Calculated properties

monoclinic HfO2 (P21/c, #14), complex formed by a vacancy on the oxygen sublattice and a vacancy on the oxygen sublattice, on the O site with 4 Hf neighbours at a mean 2.20 Å and the O site with 4 Hf neighbours at a mean 2.20 Å, net spin 1 μB at charge -1 and 0 μB at charge -2; DD-r2SCAN + one-dimensional multiphonon theory with HSE06 coupling (remark: the spin is unsure; a lower electronic state was found; other routes probably dominate; such values missed their lab check badly, and real capture can be far faster); electron-capture cross section of the -1 charge state at 300 K, direct multiphonon process 1.5e-19 cm²